[RPBE] SnSi3 (space group Imm2): volume per atom = 24.5 Å3/atom
[PBE+D3(BJ)] CrVS4 (space group P-6m2), +1.5% equibiaxial strain in (0001): volume per atom = 16.3 Å3/atom
[PBEsol] AuIn4 (space group C2/m), ε_[010] = +0.8%, uniaxial: volume per atom = 24.2 Å3/atom
[PBE] Ag3Cu2NiSn2 (space group Pm), -0.75% biaxial strain in the (001) plane: volume per atom = 16.7 Å3/atom
[PBE] Zn2AsBr (space group R3m): volume per atom = 27.7 Å3/atom
[BLYP] MgZnO2 (space group R-3m), -3% equibiaxial strain in (0001): volume per atom = 9.7 Å3/atom
[PBE+U] LiCu3V2F12 (space group Cmmm): volume per atom = 12.5 Å3/atom
[LDA] SrScSn2Si2 (space group Amm2), -1% equibiaxial strain in (001): volume per atom = 22.0 Å3/atom
[PBE] ZnSiN2 (space group R3m): volume per atom = 10.8 Å3/atom
[PBEsol] HgZnSeTe (space group Pmm2): volume per atom = 28.3 Å3/atom
[PBE+D3(BJ)] WMo2ReS8 (space group P-6m2), -1.2% equibiaxial strain in (0001): volume per atom = 16.9 Å3/atom
[PET-OMat-S (machine-learned potential)] TiPtSi2 (space group Pmmm), ε_[010] = -3.6%, uniaxial: volume per atom = 15.0 Å3/atom